First-principles data

Q: What does HISS give for the (11-20) surface of Be2Zr [P6/mmm] (9.5 Å film)?
A: The calculated Eg is 0.00 eV.

Task: estimate the r2SCAN+D4 result for Cd2 Se1 Te1(100) surface [P4/nmm, No. 129] (film 4.2 angstroms in thickness).
Answer: calculated Eg 0.97 eV

Task: estimate the N12-SX result for Mg1 O4 Se1 [I-4, No. 82].
Answer: calculated Eg 6.26 eV

Q: What does DFT-PBEsol give for a (111) film of Pd2Ni6N (about 8 Å thick (on the ordered crystal's own axes), with Cu for the outermost Ni)?
A: The calculated Eg is 0.00 eV.

Task: estimate the v2-sregTM result for the (10-10) surface of Ru2Ir [P-3m1] (9.4 Å film).
Answer: calculated Eg 0.00 eV

Q: What does hybrid DFT (HSE06) give for Cd1 Hg1 O2(11-20) surface [R-3m, No. 166] (film 7.0 angstroms in thickness)?
A: The calculated Eg is 2.38 eV.

Task: estimate the MN12-SX result for Cu4 Ge1 Mg2 S4 Se4 Si1 [Amm2, No. 38].
Answer: calculated Eg 1.71 eV

Q: What does hybrid DFT (HSE06) give for Br5 Cl1 K2 S1 [I4mm, No. 107]?
A: The calculated Eg is 2.29 eV.